DFT results

Formula  Case  Functional  Remark  Result
TiN(111) ending in a complete oxygen layer at the would-be nitrogen sites, with every third O atom bonded to H  bis(ethylcyclopentadienyl)ruthenium adsorbed on a full inhibitor layer of trimethoxy(propyl)silane (bound by Si(nPr)(OMe)3 + H* → SiC5H13O2* + CH4O; 1.8 per nm²), supercell area of 1.62 nm²  r²SCAN+rVV10  -  smallest adsorbate–inhibitor H–H separation 2.21 Å; h(Ru) of the precursor above the uppermost heavy atom of the unperturbed layer 0.4 Å; Bader charge of the adsorbate 0.02 e
NH$_{2}$/NH-terminated amorphous Si$_{3}$N$_{4}$ (4.3 NH$_{2}$/nm², 4.3 NH/nm²)  tetrakis(dimethylamido)hafnium adsorbed on a full inhibitor layer of dichlorodimethylsilane (bound by SiMe2Cl2 + H* → SiC2H6Cl* + HCl; 2.6 per nm²), supercell area of 1.16 nm²  r²SCAN+rVV10  one patch of a glass that a learned potential made; the slab has a lower form  smallest adsorbate–inhibitor H–H separation 2.15 Å; h(Hf) of the precursor above the uppermost heavy atom of the unperturbed layer 2.8 Å; Bader charge of the adsorbate 0.01 e
bare W(110)  bis(cyclopentadienyl)dimethylhafnium adsorbed on a full inhibitor layer of 3-hexyne (bound by hexyne → C6H9* + ½ H2; 3.4 per nm²), 1.48 nm² cell  r²SCAN+rVV10  -  smallest adsorbate–inhibitor H–H separation 2.21 Å; h(Hf) of the precursor above the uppermost heavy atom of the unperturbed layer 3.6 Å; Bader charge of the adsorbate -0.01 e
Ru(0001) (clean surface)  tricarbonyl(trimethylenemethane)ruthenium adsorbed on a full inhibitor layer of butanethiol (bound by BuSH → C4H9S* + ½ H2; 5.7 per nm²), less one molecule per cell,, supercell area of 1.57 nm²  r²SCAN+rVV10  the adsorbed precursor has a lower state, perhaps behind a barrier  smallest adsorbate–inhibitor H–H separation 2.17 Å; h(Ru) of the precursor above the uppermost heavy atom of the unperturbed layer 2.1 Å; Bader charge of the adsorbate -0.01 e
bare Mo(110)  tetrakis(dimethylamido)molybdenum adsorbed on a full inhibitor layer of acetylacetone (enol) (bound by Hacac → C5H7O2* + ½ H2; 3.3 per nm²), 1.54 nm² cell  r²SCAN+rVV10  -  smallest adsorbate–inhibitor H–H separation 2.19 Å; h(Mo) of the precursor above the uppermost heavy atom of the unperturbed layer 3.5 Å; Bader charge of the adsorbate 0.15 e
non-crystalline HfO$_{2}$ with 6.7 surface OH groups per square nanometer  (cyclopentadienyl)tris(dimethylamido)hafnium adsorbed on a full inhibitor layer of butyltrihydroxysilane (bound by Si(nBu)(OH)3 + OH* → SiC4H11O3* + H2O; 4.2 per nm²), supercell area of 1.19 nm²  r²SCAN+rVV10  one patch of a glass that a learned potential made; the reference layer relaxed to a lower form  smallest adsorbate–inhibitor H–H separation 2.08 Å; h(Hf) of the precursor above the uppermost heavy atom of the unperturbed layer 0.9 Å; Bader charge of the adsorbate 0.02 e
amorphous Ta2O5 with 4.7 OH per nm²  tetrakis(dimethylamido)hafnium adsorbed on a full inhibitor layer of (dimethylamino)trimethylsilane (bound by SiMe3(NMe2) + H* → SiC3H9* + C2H7N; 3.9 per nm²), less one molecule per cell,, 1.27 nm² cell  r²SCAN+rVV10  one patch of a glass that a learned potential made; the slab has a lower form  smallest adsorbate–inhibitor H–H separation 2.18 Å; h(Hf) of the precursor above the uppermost heavy atom of the unperturbed layer 2.7 Å; Bader charge of the adsorbate 0.01 e
non-crystalline Al$_{2}$O$_{3}$ with 7.2 surface OH groups per square nanometer  bis(ethylbenzene)molybdenum adsorbed on a full inhibitor layer of butylphosphonic acid (bound by BuPO3H2 + OH* → PC4H10O3* + H2O; 5.4 per nm²), less one molecule per cell,, supercell area of 1.11 nm²  r²SCAN+rVV10  crowded by its periodic images; one patch of a glass that a learned potential made; the reference layer relaxed to a lower form; the slab has a lower form  smallest adsorbate–inhibitor H–H separation 2.14 Å; h(Mo) of the precursor above the uppermost heavy atom of the unperturbed layer 0.0 Å; Bader charge of the adsorbate 0.03 e
Co(0001) (clean surface)  tetrakis(dimethylamido)hafnium adsorbed on a full inhibitor layer of acetic acid (bound by AcOH → C2H3O2* + ½ H2; 6.8 per nm²), less one molecule per cell,, supercell area of 1.47 nm²  r²SCAN+rVV10  the inhibitors move aside, over an unknown barrier  smallest adsorbate–inhibitor H–H separation 2.22 Å; h(Hf) of the precursor above the uppermost heavy atom of the unperturbed layer 3.9 Å; Bader charge of the adsorbate 0.01 e
amorphous SiO2 with 4.1 OH per nm²  bis(ethylbenzene)molybdenum adsorbed on a full inhibitor layer of bis(dimethylamino)dimethylsilane (bound by SiMe2(NMe2)2 + H* → SiC4H12N* + C2H7N; 2.1 per nm²), less one molecule per cell,, 1.45 nm² cell  r²SCAN+rVV10  one patch of a glass that a learned potential made; the reference layer relaxed to a lower form; the slab has a lower form  smallest adsorbate–inhibitor H–H separation 2.04 Å; h(Mo) of the precursor above the uppermost heavy atom of the unperturbed layer 0.4 Å; Bader charge of the adsorbate 0.02 e
Cu(111) (clean surface)  tricarbonyl(trimethylenemethane)ruthenium adsorbed on a full inhibitor layer of trichloro(propyl)silane (bound by Si(nPr)Cl3 → SiC3H7Cl2* + Cl*; 2.0 per nm²), supercell area of 1.48 nm²  r²SCAN+rVV10  -  smallest adsorbate–inhibitor H–H separation 2.25 Å; h(Ru) of the precursor above the uppermost heavy atom of the unperturbed layer 2.3 Å; Bader charge of the adsorbate -0.01 e
hydroxylated m-ZrO$_{2}$($\bar{1}$11), bridging OH coverage 4.5 nm⁻²  tricarbonyl(trimethylenemethane)ruthenium adsorbed on a full inhibitor layer of (dimethylamino)trimethylsilane (bound by SiMe3(NMe2) + H* → SiC3H9* + C2H7N; 3.0 per nm²), supercell area of 1.33 nm²  r²SCAN+rVV10  -  smallest adsorbate–inhibitor H–H separation 2.15 Å; h(Ru) of the precursor above the uppermost heavy atom of the unperturbed layer 3.0 Å; Bader charge of the adsorbate -0.01 e